Simulation summary

According to DD-PBE0 on HSE06 geometries, Zn incorporated on the Sn sublattice adjacent to N incorporated on the O sublattice ($\mathrm{Zn_{Sn}}$–$\mathrm{N_{O}}$) in rutile SnO$_{2}$ (charge +2, spin 1/2, about C1 symmetry, nucleus: Sn with 6 O at 2.02 to 2.14 Å, 3.18 Å from the atom with the most spin) (remark: the isotropic part lacks core polarization) has an a$_{iso}$(¹¹⁹Sn) of 36.7 MHz and an anisotropic ¹¹⁹Sn hyperfine coupling constant b (A∥ = a + 2b) of 1.49 MHz.

At the rev-vdW-DF2 with HSE06 band edges level, Zr incorporated on the Cd sublattice ($\mathrm{Zr_{Cd}}$) in zinc-blende CdTe (atoms exchanged with reservoirs of the pure elements) (remark: not checked against measurements) shows a ΔH$_{f}$ (E$_{F}$ = E$_{VBM}$ + E$_{g}$/2) of 0.20 eV and an energetically most favorable charge state, Fermi level halfway between VBM and CBM of 2 e.

At the DFT-r2SCAN level, interstitial Cu adjacent to Si incorporated on the Hf sublattice ($\mathrm{Cu_{i}}$–$\mathrm{Si_{Hf}}$) in m-HfO$_{2}$ (charge 0, C1 symmetry, local vibrational mode: the highest of 2) shows a proportion of the vibrational mode's kinetic energy carried by an O neighbour 1.64 Å away from the Si of the defect (greater share of 2 such neighbours) of 0.47, a mode kinetic energy fraction on the defect Si of 0.30 and a fraction of the mode's kinetic energy on an O atom 1.64 Å from the defect's Si (smaller fraction of 2 such atoms) of 0.15.

At the CCSD(T)//ωB97X-D3(BJ) level, the reaction of B(CH$_{3}$)$_{2}$(NH$_{2}$) with NH$_{3}$ to form B(CH$_{3}$)(NH$_{2}$)$_{2}$ and CH$_{4}$ in the gas phase (remark: the same calculation in ωB97M-V missed its lab check on activation energies) shows an enthalpic barrier at 298 K from infinitely separated reactants along the singlet reaction path of 173.0 kJ mol⁻¹.

At the transition-state theory on RPBE with r2SCAN+rVV10's prefactor level, an isolated Pb adatom on W(100) (remark: the same calculation in r2SCAN+rVV10 missed its lab check on barriers; the prefactor is assumed, and may be tenfold off) shows an exchange rate per path with a surface atom at 25 °C of 1.5e-13 s⁻¹, an exchange rate per path with a surface atom at 100 °C of 1.9e-08 s⁻¹, an exchange rate per path with a surface atom at 250 °C of 0.012 s⁻¹ and an exchange rate per path with a surface atom at 400 °C of 20 s⁻¹.

According to PW6B95-D3(BJ)//ωB97X-D3(BJ), the gas-phase protolysis MoCp2Cl2 + N2H4 → Mo(NH2NH)Cp2Cl + HCl (remark: the same calculation in ωB97M-V missed its lab check on activation energies) has a H(TS) − ΣH(isolated starting reactants) at 298 K for step 2 of 2 on the singlet path of 43.1 kJ mol⁻¹.

At the DFT-r2SCAN level, SrF$_{2}$ in Fm$\bar{3}$m, No. 225 (CaF2-type, under pure shear stress on (111) along [11$\bar{2}$]) (remark: past the first instability in r2SCAN) shows a relative volume change at 24.5% shear strain of 1.4 %, a relative volume change at 28% shear strain of 2.2 %, a relative volume change at 31.5% shear strain of 3.5 %, a relative volume change at 32.4% shear strain of 3.9 %, a relative volume change at 33.2% shear strain of 4.6 % and a relative volume change at 35% shear strain of 6.5 %.

At the DD-r2SCAN level, Se incorporated on the O sublattice ($\mathrm{Se_{O}}$) in monoclinic ZrO$_{2}$ in P2$_{1}$/c, No. 14 (O site in a shell of 3 Zr, mean radius 2.09 Å, charge states 0 and -1 with net moments of 0 μB and 1 μB respectively) (remark: the host also self-traps holes; such values missed their lab check) shows a classical (Franck-Condon) emission energy for radiative hole capture at charge -1 of 4.58 eV.

According to r2SCAN+rVV10, the reaction N-Zr(NEtMe)3* + NH3 → N-Zr(NH2)(NEtMe)2* + HNEtMe (co-reactant's ligand exchange; following N-H* + Zr(NEtMe)4 → N-Zr(NEtMe)3* + HNEtMe; the grafted Zr is bonded to one NH and one NH2 of the surface) on β-Si$_{3}$N$_{4}$(0001) surface with 6.0 NH$_{2}$/nm² and 6.0 NH/nm² (surface supercell of 1.50 nm²) has a QTAIM (Bader) charge of the reacting Zr atom at the transition state of 2.44 e and a QTAIM (Bader) charge of the reacting H atom at the transition state of 0.49 e.

At the HSE06//r2SCAN+rVV10 level, the removal of one surface atom as AsO(g) on O adsorbed on clean GaAs(110), coverage 2.2 nm⁻² (cell area 1.35 nm²) (remark: not checked against measurements; a rebuilt layer, which a real surface needn't reach; an upper bound) shows a removal energy of the most easily removed site found, with surface species providing any ligands of 4.40 eV.

At the rev-vdW-DF2 level, an ordered monolayer of the amine C8H19N (R-NH2 → RNH2*, R = octyl) on pristine (0001) facet of Ti (remark: not checked against measurements; r2SCAN+rVV10's magnetism here may be an artefact; a small difference, which magnifies errors; at one density or more, without spin, though the layer may be magnetic) shows an incremental reaction energy per added molecule (3.85 → 4.49 nm⁻², negative if exothermic) of -1.5 eV and an incremental reaction energy per added molecule (4.49 → 5.39 nm⁻², negative if exothermic) of -0.7 eV.

According to ωB97X-D3(BJ), gaseous quartet IrH3F3 (remark: a species has a lower, rearranged form; a species is a high-lying quartet, not what would really form) has a μ of 2.81 D.

At the DD-PBE0 on HSE06 geometries level, Ca on Ga's site next to Mn on Ga's site in wurtzite GaN in P63mc (charge 0, spin 3/2, about Cs symmetry, nucleus: Ga with 4 N at 1.93 to 1.95 Å, 3.23 Å from the atom with the most spin, mean of 2 alike) (remark: the isotropic part lacks core polarization) shows an A$_{iso}$(⁶⁹Ga) of 20.9 MHz and a dipolar hyperfine coupling T(⁶⁹Ga) (A∥ = A$_{iso}$ + 2T) of 1.78 MHz.

At the r2SCAN-D4//ωB97X-D3(BJ) level, the reaction of CoCl$_{2}$ with HCOOH to form Co(HCOO)Cl and HCl in the gas phase (remark: the same calculation in ωB97M-V missed its lab check on activation energies; the saddle lies below the separated products) shows a Δ‡H at 298 K (quartet path, vs. separated reactants) of -31.4 kJ mol⁻¹.

According to DFT-PBEsol, TiO$_{2}$ (anatase, 16 f.u.) with Pb on 1 of the Ti sites and F on 2 of the O sites (minimum-energy configuration among those examined, no residual stress, sp. gr. P$\bar{4}$m2, anatase parent-cell axes (a ≤ b), monodomain at constant strain and 0 K) (remark: the same calculation in r2SCAN+rVV10 missed its lab check) has a relative permittivity ε$_{r}$ in the b direction from the D–E chord between ±1 MV/cm of 53.4, a b-axis polarization induced by an electric field of 1 MV/cm of 4.64 μC/cm2 and an energy storage density at 1 MV/cm along b of 2.31 J/cm³.

According to HISS, P on Si's site with added H near the interface of HfO2/SiO2 on Si(001) (2.1 Å inside the Si from interface 1, where its top (001) surface meets SiO$_{2}$) (remark: one site in one model; includes a wider rearrangement of the stack; not checked against measurements) has a binding energy of H relative to a free H atom (positive if bound), charge state +1 before and after binding of 0.86 eV, a binding energy of H relative to a free H atom (positive if bound), charge state 0 before and after binding of 3.11 eV, an energy gained on binding a free hydrogen atom when the Fermi level lies at the valence band maximum of silicon of 2.35 eV, a binding energy referenced to a single H atom in vacuum (Fermi level midway between the Si VBM and CBM, positive for exothermic binding) of 3.06 eV and a dissociation energy to release a free H atom with the Fermi level at the CBM of Si (positive if bound) of 3.11 eV.

According to HSE06-D3//r2SCAN+rVV10, W(CO)$_{6}$ on fluorinated cubic bixbyite Y$_{2}$O$_{3}$(111) with F_br at 3.1 nm⁻² (molecular adsorbate, areal density 0.52 nm⁻²) (remark: not checked against measurements) has an E$_{ad}$ (negative values indicate attraction to the surface) of -1.38 eV.

At the HISS level, O interstitial near the amorphous ZrO$_{2}$/amorphous Al$_{2}$O$_{3}$ interface (interface 1, depth 2.7 Å into a-ZrO$_{2}$, CN(Al) = 1 and CN(O) = 1 for charge +2, CN(Al) = 3 for charge -2) (remark: one site in one model; a metastable level in HSE06; includes a wider rearrangement of the stack; not converged with the cell's size; its depth differs with its charge; the same calculation in HSE06 missed its lab check) shows a (-1/-2) charge transition level above the a-ZrO$_{2}$ VBM of 1.77 eV.

According to HSE06 on r2SCAN geometries, a Ga atom (bonded to 4 O; 3.55 Å from the defect) at an O vacancy holding one H (charge -1; as H on metal; the missing O was bonded to 1 In and 2 Ga; nearest metals Ga at 1.7 Å, In at 1.9 Å, Ga at 2.1 Å, Ga at 3.1 Å and Ga at 3.6 Å) in amorphous In-Ga oxide (In:Ga = 1:5) (remark: such values missed their lab check; a learned potential made the glass; metals trap two of the electrons, and in HSE06 such forms are almost never as stable as charge +1; the sign means little, as η is near 1) has a ⁷¹Ga NMR quadrupolar coupling parameter C_Q of -17.2 MHz.

At the ωB97M-V/C-PCM//B3LYP-D4 level, acid hydrolysis of the In–N bond in the InN cluster model In(OH)F(H$_{2}$O)-NHIn(OH)$_{2}$(H$_{2}$O) by aqueous H$_{3}$O⁺ (hydrolysis in 1 M etchant with 3 extra explicit solvent waters) (remark: this method missed its lab check; the metal has fewer neighbors than in many solids, so may react far more easily than its film; the metal may hold too few waters; ωB97M-V's barriers on metals are below measured ones; forms with a further bridge, which can be much lower, were left out) shows a log10 k (Eyring, per bond, k in s⁻¹, 25 °C, 1 M etchant) of -2.6.

At the r2SCAN+rVV10 level, a free-standing rock-salt (Fm-3m) AlN(100) slab with 8 cation layers ((2×2) surface cell of 32 Å², 3 H$_{2}$O adsorbed per side) (remark: not checked against measurements; it may have no barrier to the lower form; sensitive to the arrangement of H; only metastable; the k-mesh can miss a band edge) shows an ionisation energy (mean of both faces) of 5.21 eV, a χ (mean of both faces) of 1.60 eV and a calculated energy gap (counting any surface states) of 3.61 eV.

According to r2SCAN+rVV10//rev-vdW-DF2, the CH$_{2}$CH(CH)O + O → CHCH(CH)O + OH reaction with all species adsorbed on Ir(100) (remark: the same calculation in rev-vdW-DF2 missed its lab check) has an activation barrier with respect to the separately adsorbed reactants of 1.22 eV.

According to HISS, an H at an O vacancy site in amorphous In Ta oxide with In and Ta in the atomic ratio 5:1 (averaged over sites) (remark: a learned potential made the glass; not checked against measurements; single trapped electrons weren't searched, and may be lower in hybrids; at some sites another trap is over 1 eV lower) has a charge-state transition level (1-/1+) under the CBM of -0.39 eV and a thermodynamic transition level ε(+1/-1) measured downwards from the CBM, after any downhill hop in each charge state of -0.51 eV.

At the r2SCAN+rVV10//rev-vdW-DF2 level, the reaction Ru(dmpd)2* → Ru(CH3C(CH)CHC(CH2)CH3)(dmpd)* + H* on Ru(0001) precovered with 10.1 H per nm² (1.59 nm² cell, dmpd: 2,4-dimethylpentadienyl) (remark: the same calculation in rev-vdW-DF2 missed its lab check on clean surfaces' barriers; the search may have missed a lower arrangement of the layer) shows an E$_{TS}$ − E$_{IS}$, with the adsorbed reactant as initial state of 0.36 eV and a difference in gas-referenced transition-state energy between the covered and clean surfaces (covered − clean) of 0.46 eV.

At the RPBE on r2SCAN geometries level, one impact of a neutral 25 eV Ar atom on initially bare Si(100), with buckled dimers (p(2×2)), after adding 8.5 F per nm² (incident along the normal, aimed at a point 0.1 Å from the highest Si atom, on a line that passes 0.78 Å from F 1.4 Å above the top and 0.10 Å from Si at the top, slab at 0 K) (remark: not checked against measurements; one trajectory, not a mean) shows an E$_{final}$ − E$_{initial}$ (relaxed slab + outgoing species at rest vs. untouched slab + free projectile) of 3.26 eV.

At the rev-vdW-DF2 level, the reaction Al(CH3CH(CH2)CH3)3* → Al(CH3CH(CH2)CH3)2* + CH3CH(CH2)CH3* on Al/Ni-terminated NiAl(110) precovered with 1.8 dmap per nm² (1.64 nm² cell, dmap: 1-dimethylamino-2-propoxide) (remark: this method missed its lab check on clean surfaces' barriers; the layer rearranges into a higher form than its reference, and a lower one may exist; the search may have missed a lower arrangement of the layer; any barrier to entering the layer is left out) shows an E$_{TS}$ − E(gas-phase reactant) of -0.06 eV.

At the r2SCAN+rVV10 level, an isolated B adatom on Mo(100) (remark: this method missed its lab check on barriers; the slab's magnetism may be an artefact) shows a lowest hopping diffusion barrier of 1.807 eV.

According to LAK on r2SCAN geometries, a Zn atom (bonded to 4 O; 3.66 Å from the defect) at an O vacancy holding one H (charge -1; as H on metal; the missing O was bonded to 3 In and 1 Zn; nearest metals In at 1.8 Å, In at 2.2 Å, Zn at 2.2 Å, In at 2.3 Å and Zn at 3.7 Å) in amorphous 2:1:2 indium-gallium-zinc oxide (remark: such values missed their lab check; a learned potential made the glass; it may ionize in a larger cell; metals trap two of the electrons, and in HSE06 such forms are almost never as stable as charge +1) has a ⁶⁷Zn quadrupolar coupling constant C_Q of -18.5 MHz.

At the DFT-r2SCAN level, an O atom (bonded to 2 Ga and 1 Zn; 2.93 Å from the defect) at an O vacancy holding two H (charge +2; as one H on metal and a hydroxyl; the missing O was bonded to 3 Ga; nearest metals Ga at 1.5 Å, Zn at 2.9 Å, Ga at 3.0 Å, Ga at 3.0 Å and Ga at 3.0 Å) in amorphous 1:4:1 indium-gallium-zinc oxide (remark: such values missed their lab check; a learned potential made the glass; includes a lasting rearrangement of the glass) shows an oxygen-17 quadrupolar coupling C_Q of 4.84 MHz and an EFG asymmetry parameter η of 0.36.

According to LAK on r2SCAN geometries, an In atom (bonded to 6 O at 2.14 to 2.32 Å) in a-InZnO (In:Zn = 2:1) (defect-free, melt-quenched sample 6) (remark: such values missed their lab check, which had only other elements; a learned potential made the glass) has a ¹¹⁵In quadrupolar coupling constant C_Q of 175 MHz.

According to r2SCAN with a full core hole, an O atom (neighbours Ga at 1.93 Å (which has 4 O), Zn at 1.98 Å (4 O), In at 2.27 Å (5 O), In at 2.31 Å (6 O); 2.77 Å from the defect) at an O vacancy (charge +2; the missing O was bonded to 2 In, 1 Ga and 1 Zn; nearest metals In at 1.9 Å, Ga at 2.0 Å, In at 2.6 Å, In at 2.9 Å and Zn at 3.2 Å) in amorphous In-Ga-Zn oxide (In:Ga:Zn = 3:1:2) (1 eV broadening, energy scale calibrated to ZnO's measured peak) (remark: such values missed their lab check; a learned potential made the glass; includes a lasting rearrangement of the glass) has an onset energy of the oxygen K-edge NEXAFS spectrum at the 0.25 Mb level of 532.12 eV, an O K-edge absorption centroid position in the 528–548 eV window of 538.21 eV and a X-ray energy at which the O K-edge absorption has its only peak of 533.5 eV.

According to DFT-HSE06, a vacancy of In next to interstitial F in bixbyite In2O3 in Ia-3 (on the In site with 6 O neighbours at a mean 2.19 Å, net spin 2 μB at charge 0 and 1 μB at charge -1) (remark: the same atoms are lower as another defect; one charge is never the lowest (negative U); such barriers missed their lab check, and real ones can be far lower) has a classical electron capture barrier at charge 0 from the configuration coordinate diagram of 0.18 eV.